Calculated properties

a-SiO2 slab with 4.1 surface OH per nm², tetrakis(dimethylamido)hafnium adsorbed on a full inhibitor layer of acetic acid (bound by AcOH + OH* → C2H3O2* + H2O; 3.4 per nm²), less one molecule per cell,, in-plane cell area 1.45 nm², pressure of the gas 10 Pa by transition-state theory on r²SCAN+rVV10 (remark: not checked against measurements; one patch of a glass that a learned potential made; the slab has a lower form; with estimated vibrations) → log10 θ_eq of the intact molecule at 250 °C, neglecting reactions -9.5
Al [Fm-3m, no. 225], isolated [100] nanowire with a diameter of 1.27 nm, made, 32 atoms/cell, 300 K, I ∥ wire axis by r2SCAN (remark: not checked against measurements) → ballistic Landauer conductance 20.6 G₀, ballistic Landauer conductance per cross-sectional area G/A 1.26 ×10¹⁵ S/m², per-area ballistic conductance ratio (G/A)/(G/A)_bulk 0.851, CRTA conductivity divided by the bulk value at identical τ 0.610
low-density amorphous structure of InGaZnO4 at 4.75 grams per cubic centimetre, In atom (bonded to 4 O and 1 H; to 5 O without the defect; 1.97 Å from the defect) at an O vacancy holding one H (charge +1; as H on metal; the missing O was bonded to 2 In and 1 Ga; nearest metals Ga at 1.7 Å, In at 2.0 Å, In at 2.4 Å, Ga at 3.3 Å and Zn at 3.8 Å) by r2SCAN (remark: not checked against measurements; a learned potential made the glass; without the cell's charged background, about 0.2 eV higher per unit of positive charge; with the core hole its sign may differ) → In 1s BE shift (initial state only) vs. mean In BE of the defect-free film 0.42 eV, initial-state ΔBE(In 1s) vs. the same atom without the defect 0.70 eV
model 4 of a 4H-SiC slab with SiO2-covered polar surfaces, C atom (bonded to 1 H at 1.09 Å and 3 C at 1.64 Å; 0.9 Å into the 4H-SiC from the interface at the Si face (0001) of 4H-SiC) in a stack by r²SCAN ΔSCF on HSE06 geometries (remark: atoms' shifts narrowly missed their lab check; one small model of the interface) → C 1s CLS vs. mean BE inside 4H-SiC 2.78 eV
face-centered cubic Au, Au-vacancy-assisted migration of Au-site Pt, path: the lowest for long-range travel by RPBE (remark: a rival form or path lies close; the same calculation in PBEsol missed its lab check) → activation volume for migration (positive when the barrier increases with pressure) 4.0 Å^3, strain derivative of the migration barrier for biaxial strain in the (111) plane (tensile positive), minimum over orientations -26 meV/%, biaxial strain sensitivity of the activation energy for migration, (111) plane, tension positive, signed maximum over orientations -9 meV/%, min. dE_m/dε over orientations (uniaxial stress ∥ [100], tensile ε > 0) -54 meV/%, highest change in migration barrier per unit tensile strain over all orientations, uniaxial stress along [100] 24 meV/%
CuCl2(001), reaction Cu* + 2 Cl* + 2 NH3(g) → Cu vacancy + CuCl2(NH3)2(g) at a top Cu atom (originally bonded to 4 Cl), 1.67 nm² cell by RPBE//r²SCAN+rVV10 (remark: not checked against measurements; a lower magnetic state may exist; its electronic state is in doubt) → total reaction energy per atom removed -0.24 eV
Si(100)-(2×1), with one OH and one H on each dimer, and every OH on the same side of the row, reaction O-H* + Ru(EtCp)2 → O-Ru(EtCp)* + EtCpH (Ru(EtCp)2 = bis(ethylcyclopentadienyl)ruthenium) at a full inhibitor layer of (dimethylamino)trimethylsilane (bound by SiMe3(NMe2) + H* → SiC3H9* + C2H7N; 3.4 per nm²), less one molecule per cell,, 1.18 nm² cell, gas at 10 Pa by transition-state theory on rev-vdW-DF2//r²SCAN+rVV10 (remark: not checked against measurements; a higher saddle may lie on the way; a spectator ligand has slipped on or left its metal; an unconfirmed saddle; the separated products may be too high; with estimated vibrations) → log10 of the site-normalized net reaction rate in s⁻¹ at 150 °C, with competing channels neglected -38.2, log10 of the site-normalized net reaction rate in s⁻¹ at 250 °C, with competing channels neglected -31.5, log10 of the site-normalized net reaction rate in s⁻¹ at 350 °C, with competing channels neglected -27.0
bare Mo(110), reaction H2O → OH* + H* (dissociative adsorption), 1.12 nm² cell by r²SCAN+rVV10 → q_B(reacting O, TS) -1.22 e, q_B(reacting H, TS) 0.22 e
YAu intermetallic [Cmcm, no. 63], axes a < c < b by r²SCAN + Boltzmann transport with electron-phonon scattering (remark: this method missed its lab check) → electron-phonon resistivity at 295 K along [100] 24.5 uOhm cm, phonon-limited electrical resistivity along b at 295 K 38.5 uOhm cm, electron-phonon resistivity at 295 K along [001] 29.3 uOhm cm, resistivity due to phonon scattering at T = 295 K (1/σ_avg, with σ averaged over directions) 29.7 uOhm cm, electron mean free path at 295 K, ρλ/ρ_ph 5.25 nm
Ru(0001) with one top-layer Ru atom replaced by Cl, Cl shifts off the site during geometry optimization by BEEF-vdW on rescaled rev-vdW-DF2 geometries (remark: the same calculation in rev-vdW-DF2 missed its lab check on pure metals) → E_f(Cl_Ru) vs. HCl(g) − 0.5 H2(g) and solid Ru -0.17 eV, energy change on moving the impurity to this site from an equivalent site 4.2 Å below the surface -4.62 eV
amorphous Ga-Zn oxide (Ga:Zn = 1:1), O atom (bonded to 1 Ga and 2 Zn; 3.54 Å from the defect) at an O vacancy (charge +2; the missing O was bonded to 1 Ga and 3 Zn; nearest metals Ga at 2.1 Å, Zn at 2.2 Å, Zn at 2.2 Å, Zn at 2.2 Å and Ga at 3.0 Å) by r2SCAN (remark: not checked against measurements; a learned potential made the glass; includes a lasting rearrangement of the glass; without the cell's charged background, about 0.2 eV higher per unit of positive charge; with the core hole its sign may differ) → O 1s BE shift (initial state only) vs. mean O BE of the defect-free film -0.83 eV, initial-state ΔBE(O 1s) vs. the same atom without the defect -0.56 eV
bare W(110), reaction Hf(NMe2)4 → C8H23HfN4* + H* (by C-H scission; Hf(NMe2)4 = tetrakis(dimethylamido)hafnium) at a full inhibitor layer of butanal (bound by butanal → C4H7O* + ½ H2; 4.0 per nm²), 1.48 nm² cell, gas at 10 Pa by transition-state theory on optB88-vdW//r²SCAN+rVV10 (remark: not checked against measurements; a product has no bond to the surface, and might desorb; an unconfirmed saddle; with estimated vibrations) → log10 of the rate constant of the reverse reaction in s⁻¹ at 250 °C 5.3